Calculated properties

Formula & Symmetry & Method & Remark & Formation energy per atom [eV/atom] \\
\hline
InCoSc$_3$ & #194 & PET-OMat-S (machine-learned potential) & - & -0.3 \\
La2Zn2SiGe & C2221 & DFT (PBEsol) & - & -0.7 \\
W$_6$Ta$_5$Ti & #71 & HSE06 hybrid DFT & doubtful: it includes the strain energy of another functional's geometry & 0.0 \\
GeTeSe & P21/c & PBEsol+D3(BJ) & doubtful: it includes the strain energy of another functional's geometry & 0.0 \\
ordered Ni$_2$Sn$_{0.5}$Ge$_{0.5}$S$_4$ & #216 & r²SCAN+rVV10 & - & -0.4 \\
ordered Hf$_{0.25}$Ti$_{0.75}$Se$_2$ & #164 & PET-OMAD-S (machine-learned potential) & doubtful: it includes the strain energy of another functional's geometry & -1.2 \\
SnAuPd$_2$Cu$_4$ & #38 & PET-MAD-S 1.6 (machine-learned potential) & - & -0.1 \\
Ce$_4$S$_5$O$_3$ & #215 & r2SCAN meta-GGA & - & -2.3 \\
BiSb$_2$As$_5$Te$_6$ & #6 & MACE-MPA-0 (machine-learned potential) & - & 0.0 \\
ordered Mg$_3$PdAl$_{0.5}$Ga$_{0.5}$ & #25 & BEEF-vdW & doubtful: it relaxed to a cell whose proportions differ from the given one's by over 8% & -0.3 \\
Ag$_2$Ta$_3$ & #139 & PET-MAD-S 1.6 (machine-learned potential) & - & 0.1 \\
LaNb2O6 & C2/m & r2SCAN meta-GGA & - & -3.1 \\